crystal, symmetry, method, result
C2H6Te2, "C2/c, no. 15", r2SCAN+rVV10, nearest neighbours (C–H) 1.09 Å; nearest neighbours (C–Te) 2.16 Å
Ba2YMnS5, "Cmc21, no. 36", r2SCAN+rVV10, nearest neighbours (Mn–S) 2.21 Å; nearest neighbours (Y–S) 2.60 Å; nearest neighbours (Ba–S) 3.10 Å
TaRuRhAl, "F-43m, no. 216", DFT (r2SCAN), nearest neighbours (Ru–Al) 2.67 Å; nearest neighbours (Ta–Rh) 2.67 Å; nearest neighbours (Ta–Ru) 2.67 Å
Mn5Ru6Si, "Immm, no. 71", DFT (r2SCAN), nearest neighbours (Ru–Si) 2.50 Å; nearest neighbours (Mn–Ru) 2.54 Å
Sr2Ni7P4, Pmn21, DFT (r2SCAN), nearest neighbours (Ni–P) 2.15 Å; nearest neighbours (Sr–P) 3.05 Å
Pb2(Se2)(SeH)2, "P1, no. 1", r2SCAN+rVV10, nearest neighbours (H–Se) 1.47 Å; nearest neighbours (Se–Se) 2.38 Å; nearest neighbours (Pb–Se) 2.87 Å
Pu2Br2F3, "C2/m, no. 12", r2SCAN+U, nearest neighbours (Pu–F) 2.42 Å; nearest neighbours (Pu–Br) 3.07 Å
Rb3U2PuS6, "C2/m, no. 12", r2SCAN+rVV10, nearest neighbours (U–S) 2.82 Å; nearest neighbours (Pu–S) 2.83 Å; nearest neighbours (Rb–S) 3.31 Å
Na2UTi2S6, "C2/m, no. 12", DFT (r2SCAN), nearest neighbours (Ti–S) 2.50 Å; nearest neighbours (U–S) 2.69 Å; nearest neighbours (Na–S) 2.80 Å
Ta2Ru3Pt3, "Pmmm, no. 47", DFT (r2SCAN), nearest neighbours (Ta–Ru) 2.70 Å; nearest neighbours (Ru–Pt) 2.73 Å; nearest neighbours (Pt–Pt) 2.74 Å
La6Cu5Ga, "Cmmm, no. 65", DFT (r2SCAN), nearest neighbours (La–Cu) 3.08 Å; nearest neighbours (La–Ga) 3.22 Å
KNa5I6, C2/m, r2SCAN+rVV10, nearest neighbours (Na–I) 3.12 Å; nearest neighbours (K–I) 3.38 Å
Na2CePuBr8, "P2/m, no. 10", r2SCAN+U, nearest neighbours (Pu–Br) 2.85 Å; nearest neighbours (Ce–Br) 2.86 Å; nearest neighbours (Na–Br) 2.92 Å
VCo3Zn2, Cmmm, DFT (r2SCAN), nearest neighbours (V–Co) 2.41 Å; nearest neighbours (Co–Zn) 2.47 Å
Ba2Mg5Sn3, "Ibam, no. 72", DFT (r2SCAN), nearest neighbours (Mg–Sn) 2.86 Å; nearest neighbours (Ba–Mg) 3.71 Å
Ba5GeSi2, "I4/mcm, no. 140", DFT (r2SCAN), nearest neighbours (Si–Si) 2.44 Å; nearest neighbours (Ba–Si) 3.44 Å; nearest neighbours (Ba–Ge) 3.61 Å